Relaxed structures from a DFT study of Te on As's site at the Ga core of the Lomer edge dislocation in GaAs (F-43m)

They can include metastable forms and reference structures, such as a clean host or a free molecule. Learned potentials proposed many of the starting structures, and made any amorphous part.

The defect in the dipole's cell (As279Ga280Te, charge +1), relaxed in r2SCAN:
560
Lattice="19.9079 -20.1493 -2.0116 19.9108 20.1493 1.9971 0 0 16.0337" pbc="T T T"
Ga 19.9 -18.015 -0.007
As 18.045 -16.509 -0.008
As 21.981 -16.546 -0.008
Ga 24.438 -12.26 -0.009
Ga 20.438 -12.248 -0.008
Ga 16.543 -12.142 -0.006
Ga 12.63 -11.978 -0.005
As 26.512 -10.867 -0.01
As 18.53 -10.754 -0.007
As 22.45 -10.808 -0.009
As 10.615 -10.674 -0.004
As 14.638 -10.678 -0.006
Ga 8.636 -6.679 -0.004
Ga 12.6 -6.676 -0.005
Ga 16.501 -6.566 -0.006
Ga 20.37 -6.474 -0.008
Ga 24.379 -6.463 -0.01
Ga 28.468 -6.372 -0.011
Ga 32.579 -6.377 -0.012
As 10.616 -5.363 -0.005
As 6.728 -5.228 -0.004
As 14.506 -5.227 -0.006
As 18.357 -5.039 -0.008
As 22.32 -5.026 -0.009
As 26.358 -4.972 -0.01
As 34.69 -4.978 -0.013
As 30.524 -4.853 -0.012
Ga 9.411 -1.26 -0.018
Ga 11.844 -1.249 -0.006
Ga 1.5 -0.779 -0.013
Ga 5.556 -0.843 0.006
Ga 15.692 -0.831 -0.008
Ga 19.7 -0.745 -0.008
Ga 23.732 -0.698 -0.009
Ga 37.306 -0.707 -0.015
Ga 27.821 -0.62 -0.011
Ga 33.222 -0.623 -0.013
As 19.538 -19.413 2
Ga 18.283 -15.097 1.999
Ga 22.246 -15.142 2.013
As 20.323 -13.67 1.997
As 24.324 -13.706 2.006
As 16.472 -13.518 1.999
Ga 18.531 -9.36 1.998
Ga 22.454 -9.359 1.996
Ga 26.501 -9.379 2
Ga 30.525 -9.393 1.994
Ga 10.616 -9.332 2
Ga 14.627 -9.333 1.998
As 8.607 -8.018 2.001
As 12.624 -8.017 1.999
As 16.579 -7.934 1.998
As 20.47 -7.898 1.996
As 24.463 -7.923 1.995
As 28.513 -7.869 1.994
Ga 10.617 -4.032 2
Ga 6.853 -3.873 2.001
Ga 14.393 -3.869 1.999
Ga 18.167 -3.628 1.997
Ga 22.135 -3.595 1.995
Ga 26.223 -3.516 1.994
Ga 34.821 -3.524 1.992
Ga 30.522 -3.359 1.993
As 8.792 -2.511 2
As 12.445 -2.519 2
As 5.119 -2.228 2.003
As 16.117 -2.22 1.998
As 20.053 -2.15 1.997
As 24.062 -2.116 1.995
As 36.982 -2.124 1.99
As 28.225 -2.022 1.994
As 32.822 -2.025 1.992
Ga 8.401 1.778 2.001
Ga 3.804 1.948 2.002
Ga 13.104 1.889 1.999
Ga 17.196 2.093 1.997
Ga 21.198 2.144 1.996
Ga 25.131 2.205 1.996
Ga 35.901 2.201 1.99
Ga 28.788 2.685 1.993
Ga 32.249 2.68 1.992
As 10.671 3.113 2.001
Te 6.222 3.453 2.001
As 15.012 3.469 1.999
As 19.106 3.584 1.997
As 23.071 3.637 1.996
As 26.767 3.935 1.994
As 34.27 3.933 1.992
As 30.521 4.28 1.993
Ga 8.598 7.747 2.001
Ga 12.635 7.72 2
Ga 16.712 7.864 1.998
Ga 20.704 7.898 1.997
Ga 24.597 8.007 1.995
Ga 28.511 8.171 1.994
As 10.621 9.25 2
As 14.631 9.263 1.999
As 18.689 9.335 1.998
As 22.61 9.395 1.995
As 26.503 9.471 1.995
Ga 24.645 13.581 1.995
Ga 16.758 13.674 1.998
Ga 20.77 13.668 1.996
As 18.818 15.114 1.996
As 22.785 15.106 1.994
Ga 19.935 -18.01 4.003
As 22.032 -16.566 4.008
As 18.066 -16.513 4.002
Ga 24.423 -12.256 4.018
Ga 20.435 -12.246 4.004
Ga 16.542 -12.141 4.003
Ga 12.63 -11.978 4.004
As 26.511 -10.872 4.002
As 18.528 -10.753 4.002
As 22.443 -10.8 4.004
As 10.615 -10.673 4.004
As 14.637 -10.678 4.003
Ga 8.636 -6.678 4.006
Ga 12.6 -6.676 4.003
Ga 16.501 -6.566 4.002
Ga 20.37 -6.474 4
Ga 24.378 -6.462 4
Ga 28.469 -6.371 3.999
Ga 32.579 -6.377 3.997
As 10.616 -5.363 4.005
As 6.728 -5.228 4.006
As 14.506 -5.227 4.004
As 18.357 -5.039 4.001
As 22.319 -5.026 4
As 26.358 -4.972 3.998
As 34.69 -4.978 3.996
As 30.525 -4.852 3.997
Ga 9.411 -1.259 4.016
Ga 11.845 -1.249 4.005
Ga 1.501 -0.778 4.02
Ga 5.556 -0.842 3.999
Ga 15.692 -0.832 4.003
Ga 19.7 -0.745 4.001
Ga 23.732 -0.698 4
Ga 37.306 -0.707 3.996
Ga 27.821 -0.62 3.998
Ga 33.222 -0.623 3.996
As 7.77 0.521 4.024
As 13.495 0.517 4.008
As 17.562 0.691 4.002
As 21.591 0.744 4
As 25.626 0.817 4
As 35.418 0.814 3.996
As 29.277 1.349 3.998
As 31.762 1.342 3.997
Ga 10.634 4.631 4.025
Ga 14.84 4.908 4.005
Ga 18.889 5.006 4.002
Ga 22.853 5.052 4.001
Ga 26.679 5.307 3.998
Ga 34.368 5.305 3.996
Ga 30.525 5.579 3.997
As 8.613 6.248 4.019
As 12.657 6.214 4.005
As 16.799 6.412 4.003
As 20.816 6.476 4.001
As 24.665 6.632 3.999
As 28.515 6.838 3.998
As 32.534 6.838 3.996
Ga 14.64 10.754 4.004
Ga 18.687 10.779 4.002
Ga 22.612 10.787 4
Ga 26.516 10.814 3.999
As 16.676 12.216 4.003
As 20.67 12.247 4.001
As 24.564 12.214 3.999
As 12.631 12.275 4.004
Ga 18.997 16.54 4.002
Ga 22.972 16.511 4.001
As 21.08 17.984 4.001
As 3.647 0.643 4.052
Ga 6.423 5.04 4.173
As 19.549 -19.408 6.008
Ga 18.287 -15.096 6.006
Ga 22.255 -15.134 6.01
As 20.325 -13.671 6.006
As 24.345 -13.731 6.006
As 16.473 -13.52 6.006
Ga 18.53 -9.359 6.007
Ga 22.452 -9.356 6.008
Ga 26.5 -9.381 6.006
Ga 30.528 -9.39 6.006
Ga 10.616 -9.332 6.009
Ga 14.627 -9.333 6.007
As 8.607 -8.018 6.01
As 12.624 -8.017 6.007
As 16.578 -7.934 6.007
As 20.468 -7.896 6.006
As 24.463 -7.923 6.004
As 28.513 -7.869 6.003
Ga 10.622 -4.037 6.012
Ga 6.848 -3.871 6.011
Ga 14.393 -3.869 6.009
Ga 18.167 -3.627 6.005
Ga 22.134 -3.594 6.004
Ga 26.223 -3.516 6.002
Ga 34.823 -3.523 6.001
Ga 30.523 -3.359 6.002
As 8.795 -2.521 6.018
As 12.446 -2.519 6.011
As 5.125 -2.217 6.013
As 16.117 -2.219 6.008
As 20.053 -2.149 6.005
As 24.062 -2.116 6.004
As 36.984 -2.123 6
As 28.225 -2.022 6.002
As 32.823 -2.025 6.001
Ga 8.217 1.919 6.02
Ga 13.075 1.901 6.01
Ga 4.038 2.103 6.025
Ga 17.19 2.094 6.006
Ga 21.197 2.144 6.005
Ga 25.131 2.205 6.004
Ga 35.915 2.203 5.999
Ga 28.79 2.685 6.003
Ga 32.255 2.68 6
As 10.627 3.107 6.02
As 6.249 3.46 6.043
As 15.003 3.467 6.009
As 19.103 3.583 6.006
As 23.071 3.637 6.005
As 26.768 3.935 6.003
As 34.277 3.932 6
As 30.525 4.279 6.001
Ga 8.612 7.749 6.031
Ga 12.637 7.721 6.012
Ga 16.713 7.864 6.007
Ga 20.705 7.898 6.005
Ga 24.597 8.007 6.004
Ga 28.511 8.171 6.003
As 10.627 9.256 6.014
As 14.632 9.264 6.008
As 18.69 9.335 6.007
As 22.611 9.395 6.004
As 26.503 9.471 6.003
Ga 24.645 13.581 6.003
Ga 16.759 13.675 6.007
Ga 20.77 13.668 6.006
As 18.818 15.114 6.007
As 22.785 15.106 6.007
Ga 19.944 -18.003 8.009
As 22.042 -16.566 8.008
As 18.069 -16.513 8.009
Ga 24.431 -12.272 8.007
Ga 20.438 -12.246 8.009
Ga 16.543 -12.142 8.01
Ga 12.63 -11.979 8.012
As 26.511 -10.876 8.007
As 18.53 -10.754 8.01
As 22.451 -10.808 8.007
As 10.615 -10.674 8.012
As 14.638 -10.679 8.01
Ga 8.635 -6.678 8.015
Ga 12.601 -6.678 8.013
Ga 16.501 -6.566 8.011
Ga 20.368 -6.472 8.009
Ga 24.378 -6.461 8.007
Ga 28.469 -6.37 8.006
Ga 32.581 -6.374 8.005
As 10.617 -5.366 8.016
As 6.728 -5.227 8.016
As 14.506 -5.228 8.013
As 18.356 -5.038 8.01
As 22.319 -5.025 8.008
As 26.358 -4.971 8.007
As 34.692 -4.976 8.005
As 30.525 -4.852 8.006
Ga 9.406 -1.238 8.014
Ga 11.84 -1.242 8.013
Ga 5.559 -0.823 8.015
Ga 15.688 -0.827 8.011
Ga 1.533 -0.747 8.018
Ga 19.698 -0.744 8.009
Ga 23.731 -0.698 8.008
Ga 37.315 -0.703 8.004
Ga 27.821 -0.619 8.007
Ga 33.226 -0.621 8.005
As 7.756 0.531 8.014
As 13.49 0.523 8.014
As 3.678 0.69 8.02
As 17.561 0.692 8.01
As 21.59 0.744 8.009
As 25.626 0.817 8.008
As 35.425 0.816 8.003
As 29.28 1.347 8.006
As 31.765 1.343 8.005
Ga 10.622 4.642 8.021
Ga 6.406 4.923 8.035
Ga 14.837 4.91 8.013
Ga 18.888 5.006 8.01
Ga 22.853 5.052 8.009
Ga 26.68 5.307 8.007
Ga 34.369 5.305 8.004
Ga 30.525 5.578 8.005
As 8.585 6.222 8.018
As 12.656 6.215 8.014
As 16.798 6.411 8.011
As 20.816 6.475 8.01
As 24.665 6.631 8.007
As 28.516 6.837 8.006
As 32.535 6.837 8.005
Ga 14.641 10.755 8.013
Ga 18.688 10.779 8.011
Ga 22.612 10.787 8.008
Ga 26.516 10.814 8.008
As 16.677 12.216 8.012
As 20.671 12.247 8.01
As 24.564 12.215 8.008
As 12.633 12.278 8.014
Ga 18.998 16.54 8.014
Ga 22.981 16.519 8.009
As 21.081 17.982 8.022
As 19.549 -19.408 10.011
Ga 18.287 -15.096 10.012
Ga 22.255 -15.135 10.007
As 20.325 -13.671 10.012
As 24.345 -13.731 10.009
As 16.473 -13.519 10.015
Ga 18.53 -9.36 10.014
Ga 22.452 -9.356 10.007
Ga 26.5 -9.381 10.007
Ga 30.528 -9.39 10.005
Ga 10.616 -9.333 10.017
Ga 14.628 -9.335 10.015
As 8.607 -8.019 10.018
As 12.626 -8.02 10.016
As 16.579 -7.934 10.015
As 20.468 -7.896 10.012
As 24.463 -7.923 10.01
As 28.513 -7.869 10.009
Ga 10.619 -4.03 10.017
Ga 6.849 -3.864 10.018
Ga 14.392 -3.867 10.016
Ga 18.166 -3.627 10.014
Ga 22.134 -3.594 10.012
Ga 26.223 -3.515 10.011
Ga 34.825 -3.522 10.009
Ga 30.524 -3.358 10.01
As 8.794 -2.51 10.016
As 12.444 -2.516 10.017
As 5.123 -2.214 10.019
As 16.116 -2.218 10.015
As 20.052 -2.149 10.014
As 24.061 -2.116 10.012
As 36.988 -2.121 10.007
As 28.226 -2.021 10.011
As 32.825 -2.024 10.009
Ga 8.193 1.914 10.018
Ga 13.062 1.908 10.015
Ga 4.052 2.101 10.02
Ga 17.188 2.096 10.014
Ga 21.196 2.145 10.013
Ga 25.131 2.206 10.012
Ga 35.918 2.204 10.007
Ga 28.791 2.685 10.01
Ga 32.256 2.68 10.009
As 10.619 3.107 10.017
As 6.243 3.466 10.018
As 14.999 3.466 10.016
As 19.102 3.583 10.014
As 23.071 3.637 10.013
As 26.769 3.935 10.011
As 34.279 3.932 10.008
As 30.526 4.279 10.01
Ga 8.602 7.733 10.018
Ga 12.636 7.723 10.017
Ga 16.713 7.864 10.015
Ga 20.704 7.898 10.013
Ga 24.597 8.007 10.012
Ga 28.511 8.17 10.011
As 10.62 9.249 10.017
As 14.632 9.265 10.016
As 18.69 9.335 10.015
As 22.611 9.395 10.012
As 26.504 9.47 10.011
Ga 24.646 13.582 10.013
Ga 16.76 13.675 10.017
Ga 20.773 13.67 10.014
As 18.819 15.114 10.018
As 22.788 15.109 10.014
Ga 19.935 -18.01 12.015
As 22.032 -16.566 12.009
As 18.066 -16.513 12.016
Ga 24.423 -12.256 11.997
Ga 20.435 -12.246 12.014
Ga 16.542 -12.142 12.018
Ga 12.63 -11.978 12.02
As 26.511 -10.872 12.011
As 18.529 -10.753 12.018
As 22.443 -10.8 12.011
As 10.615 -10.674 12.021
As 14.637 -10.678 12.02
Ga 8.635 -6.678 12.021
Ga 12.601 -6.678 12.019
Ga 16.501 -6.566 12.019
Ga 20.37 -6.474 12.016
Ga 24.378 -6.462 12.014
Ga 28.469 -6.371 12.013
Ga 32.58 -6.376 12.013
As 10.618 -5.366 12.018
As 6.728 -5.227 12.019
As 14.506 -5.228 12.019
As 18.358 -5.039 12.018
As 22.319 -5.026 12.016
As 26.358 -4.972 12.014
As 34.691 -4.977 12.012
As 30.525 -4.852 12.014
Ga 9.407 -1.238 12.019
Ga 11.841 -1.242 12.021
Ga 5.559 -0.823 12.023
Ga 15.688 -0.827 12.018
Ga 1.533 -0.747 12.022
Ga 19.698 -0.744 12.018
Ga 23.732 -0.697 12.016
Ga 37.315 -0.703 12.011
Ga 27.821 -0.619 12.015
Ga 33.226 -0.621 12.013
As 7.756 0.531 12.022
As 13.49 0.523 12.016
As 3.678 0.69 12.02
As 17.561 0.692 12.017
As 21.59 0.744 12.017
As 25.626 0.818 12.017
As 35.425 0.816 12.011
As 29.28 1.347 12.014
As 31.766 1.343 12.013
Ga 10.622 4.642 12.014
Ga 6.406 4.923 12.003
Ga 14.837 4.91 12.018
Ga 18.888 5.006 12.018
Ga 22.853 5.052 12.017
Ga 26.68 5.307 12.015
Ga 34.369 5.305 12.012
Ga 30.526 5.578 12.014
As 8.585 6.222 12.018
As 12.656 6.215 12.019
As 16.798 6.411 12.019
As 20.816 6.476 12.018
As 24.665 6.631 12.016
As 28.516 6.837 12.015
As 32.535 6.838 12.013
Ga 14.641 10.754 12.02
Ga 18.688 10.78 12.019
Ga 22.612 10.786 12.016
Ga 26.516 10.814 12.016
As 16.676 12.215 12.02
As 20.672 12.247 12.018
As 24.564 12.214 12.016
As 12.633 12.277 12.02
Ga 19.006 16.548 12.019
Ga 22.983 16.521 12.017
As 21.092 17.996 12.017
As 19.538 -19.413 14.018
Ga 18.283 -15.097 14.02
Ga 22.246 -15.142 14.004
As 20.323 -13.67 14.02
As 24.324 -13.706 14.008
As 16.472 -13.518 14.023
Ga 18.531 -9.36 14.022
Ga 22.454 -9.359 14.019
Ga 26.501 -9.379 14.013
Ga 30.526 -9.393 14.017
Ga 10.616 -9.333 14.025
Ga 14.627 -9.333 14.024
As 8.607 -8.018 14.025
As 12.624 -8.017 14.024
As 16.579 -7.934 14.023
As 20.47 -7.898 14.021
As 24.463 -7.923 14.019
As 28.513 -7.869 14.018
Ga 10.622 -4.037 14.021
Ga 6.848 -3.872 14.024
Ga 14.393 -3.869 14.023
Ga 18.167 -3.628 14.021
Ga 22.134 -3.595 14.02
Ga 26.223 -3.516 14.019
Ga 34.822 -3.523 14.017
Ga 30.522 -3.359 14.018
As 8.794 -2.522 14.015
As 12.446 -2.519 14.023
As 5.126 -2.218 14.025
As 16.117 -2.219 14.021
As 20.053 -2.149 14.022
As 24.062 -2.116 14.02
As 36.984 -2.123 14.014
As 28.225 -2.022 14.019
As 32.822 -2.025 14.017
Ga 8.217 1.919 14.017
Ga 13.075 1.901 14.021
Ga 4.038 2.104 14.015
Ga 17.19 2.094 14.022
Ga 21.197 2.145 14.021
Ga 25.131 2.206 14.021
Ga 35.915 2.203 14.015
Ga 28.79 2.685 14.018
Ga 32.255 2.68 14.018
As 10.627 3.106 14.015
As 6.248 3.46 13.994
As 15.002 3.467 14.022
As 19.103 3.583 14.022
As 23.071 3.637 14.022
As 26.768 3.935 14.019
As 34.277 3.932 14.017
As 30.525 4.279 14.018
Ga 8.612 7.749 14.005
Ga 12.637 7.721 14.021
Ga 16.713 7.864 14.023
Ga 20.704 7.898 14.022
Ga 24.597 8.007 14.02
Ga 28.511 8.171 14.019
As 10.627 9.256 14.02
As 14.632 9.264 14.024
As 18.69 9.335 14.023
As 22.61 9.395 14.021
As 26.503 9.47 14.02
Ga 24.645 13.581 14.019
Ga 16.759 13.675 14.023
Ga 20.773 13.67 14.022
As 18.819 15.114 14.019
As 22.788 15.109 14.02
Ga 6.422 5.04 15.864
As 7.769 0.52 16.012
As 13.494 0.517 16.023
As 3.647 0.642 15.987
As 17.562 0.691 16.025
As 21.591 0.744 16.025
As 25.626 0.817 16.025
As 35.418 0.814 16.018
As 29.277 1.348 16.023
As 31.762 1.343 16.022
Ga 10.634 4.631 16.01
Ga 14.84 4.908 16.026
Ga 18.889 5.006 16.026
Ga 22.853 5.052 16.026
Ga 26.679 5.307 16.023
Ga 34.368 5.304 16.021
Ga 30.525 5.579 16.022
As 8.612 6.248 16.016
As 12.657 6.213 16.028
As 16.799 6.412 16.027
As 20.816 6.476 16.026
As 24.665 6.631 16.024
As 28.515 6.838 16.023
As 32.534 6.838 16.021
Ga 14.64 10.754 16.028
Ga 18.687 10.779 16.027
Ga 22.612 10.787 16.025
Ga 26.516 10.814 16.024
As 16.676 12.216 16.028
As 20.671 12.247 16.025
As 24.564 12.215 16.023
As 12.631 12.275 16.029
Ga 18.998 16.54 16.023
Ga 22.981 16.518 16.025
As 21.081 17.982 16.012
